DFT results

## Cu2Au4Ba3 (space group C2/m, monoclinic), (110) surface plane, 8.5 Å film
DFT-LDA results
density of states within about 0.2 eV of the Fermi level: 0.361 states/eV per atom

## RhRuHf2 (space group P4/mmm, tetragonal), (110) surface plane, 6.8 Å film
DFT-LDA results
density of states within about 0.2 eV of the Fermi level: 0.592 states/eV per atom